Computed values

[r2SCAN meta-GGA] Zr5Si3N [P63/mcm], Nb substituting for Zr (8-fold site), 1 in 20: density of states within about 0.4 eV of the Fermi energy = 0.375 states/eV per atom
[r2SCAN meta-GGA] Sc-Rh-Ga compound Sc4Rh2Ga [No. 166], (0001) facet, slab thickness = 14.5 Å: surface energy σ = 1.1 J/m2
[r2SCAN meta-GGA] CaMgLa4Se6 (calcium magnesium lanthanum selenide) [No. 10]: calculated electronic band gap = 0.0 eV
[GGA-PBEsol] RuWO5 (ruthenium tungsten oxide) [No. 51], (100) facet, slab thickness = 7.7 Å: E_vac − E_F = 4.6 eV
[r2SCAN meta-GGA] Sn4Bi2P (tin bismuth phosphide) [No. 166], (10-11) facet, slab thickness = 11.0 Å: ⟨d_NN⟩ = 2.878 angstrom, extent of the slab's atomic coordinates along the surface normal = 10.78 angstrom, min. internuclear distance = 2.606 angstrom
[N12] V-W-Cr compound V3W6Cr2 [No. 12], (110) facet, slab thickness = 12.7 Å: E_vac − E_F = 4.3 eV
[r²SCAN+rVV10] CaPb2Te3 (calcium lead telluride) [No. 71], (010) facet, slab thickness = 9.6 Å: ionization energy = 4.6 eV
[r²SCAN+SOC] TiMoAlN [P-3m1], Cl substituting for N (next to 6 Mo), 1 in 8: density of states within about 0.4 eV of the Fermi energy = 0.495 states/eV per atom
[HSE06 hybrid DFT] Ga4BNP4 (010) [No. 8], slab thickness = 5.4 Å: ⟨d_NN⟩ = 2.011 angstrom, extent of the slab's atomic coordinates along the surface normal = 4.338 angstrom, min. internuclear distance = 1.419 angstrom
[HSE06 hybrid DFT] Li3ClI2 [No. 44], neutral iodine-site vacancy, 30-atom simulation cell: average outward relaxation of the first-neighbor shell around the defect = -0.216 angstrom, maximum host-atom displacement Δr_max = 0.274 angstrom
[r2SCAN meta-GGA] Nb-Cu compound Nb2Cu [No. 140], (101) facet, slab thickness = 3.8 Å: ⟨d_NN⟩ = 2.499 angstrom, extent of the slab's atomic coordinates along the surface normal = 2.157 angstrom, min. internuclear distance = 2.446 angstrom
[r2SCAN meta-GGA] Fe-Co compound Fe3Co4, (001)-oriented film, ~10 Å thick ({100} of the parent cubic lattice): net spin moment = 2.2 μB/atom
[PBEsol+SOC] MnGaGe (manganese gallium germanide) [No. 129], zinc atom occupying a manganese lattice site, site fraction 1/8: density of states within about 0.4 eV of the Fermi energy = 0.554 states/eV per atom, highest atom-resolved orbital moment m_L in absolute value = 0.031 μ_B
[r²SCAN+D3(BJ)-ATM] K2IrO4 (potassium iridium oxide) [No. 12], neutral oxygen-site vacancy (next to 1 Ir), 28-atom simulation cell (remark: doubtful: differences from other cells or methods may come from unequal k-meshes, smearings or other settings): largest atomic spin magnetic moment = 0.660 μ_B
[SOGGA] CsRbTe (cesium rubidium telluride) [No. 216]: calculated maximum gap around the Fermi energy = 1.899 eV, calculated E_gap (HOMO-LUMO) = 1.899 eV
[r2SCAN meta-GGA] SrIrCoSi2 (strontium iridium cobalt silicide) [No. 119], (100) facet, slab thickness = 4.0 Å: surface energy σ = 1.7 J/m2
[MS0] Sn6Se5 (tin selenide) [No. 12] (remark: doubtful: it includes the strain energy of another functional's geometry): E_f = -0.2 eV per atom
[GGA-PBEsol] Mo-Cr-Mn-Al compound MoCrMnAl [No. 216]: density of states within about 0.4 eV of the Fermi energy = 0.766 states/eV per atom, spin polarization ratio near the Fermi energy = -55.05 %, largest atomic spin magnetic moment = 1.298 μ_B
[HSE06 hybrid DFT] Ho-Pd-Bi compound HoPdBi [No. 216]: net spin moment = 1.2 μB/atom
[vdW-DF3-opt2] YRhAl5 [P4/mmm], neutral He interstitial, 56-atom cell (remark: doubtful): density of states within about 0.4 eV of the Fermi energy = 0.249 states/eV per atom
[PET-MAD-S 1.6 (machine-learned potential)] Cs5F4Cl [No. 12] (remark: without LO-TO splitting): highest phonon wavenumber at q = 0 (without LO–TO splitting) = 204 1/cm
[PET-MAD-S 1.6 (machine-learned potential)] YIrPtSi2 (yttrium iridium platinum silicide) [No. 129]: bulk modulus K = 152 GPa
[r2SCAN meta-GGA] fluorite-type CoSi2, chromium atom occupying a silicon lattice site, site fraction 1/16: length of lattice vector a = 5.318 angstrom, ⟨d⟩ from the doped site to its 4 NNs = 2.256 angstrom, change in cell volume per atom = 0.164 %
[r²SCAN+rVV10] Ag-Zn-Al compound Ag3Zn4Al4 [No. 2], neutral silver-site vacancy (next to 2 Ag, 5 Al and 5 Zn), 33-atom supercell, elemental reference states: formation energy = 0.6 eV
[HSE06 hybrid DFT] Pd-Ag-Zn compound Pd2AgZn6 [No. 189], (10-10) facet, slab thickness = 6.4 Å: calculated electronic band gap = 0.0 eV
[GGA-PBEsol] Hf-Ta-Mo compound HfTa5Mo4 [No. 123], (110) facet, slab thickness = 9.1 Å: E_vac − E_F = 4.6 eV
[rev-vdW-DF2] TaTi2SnSe8 (tantalum titanium tin selenide) [No. 156], neutral selenium-site vacancy (site 5 of 8), 36-atom supercell, elemental reference states (remark: doubtful: it includes the strain energy of another functional's geometry): formation energy = 2.8 eV
[r²SCAN+SOC] HfTi2Ge2 [P4/mbm], (100) surface, 10.4 Å film (remark: doubtful: it includes the strain energy of another functional's geometry): surface energy σ = 2.3 J/m2
[vdW-DF-C09] PbZrF6 (lead zirconium fluoride) [No. 67]: calculated electronic band gap = 4.9 eV
[GGA-PBEsol] V2Rh3 [Immm], (010) surface, 7.1 Å film: density of states within about 0.2 eV of the Fermi energy = 1.241 states/eV per atom
[AK13] In5GaAlP7 (indium gallium aluminum phosphide) [No. 160], neutral phosphorus-site vacancy (site 7 of 7), 42-atom simulation cell: largest atomic spin magnetic moment = 0.172 μ_B
[rev-vdW-DF2] YFeB (yttrium iron boride) [No. 129]: calculated electronic band gap = 0.0 eV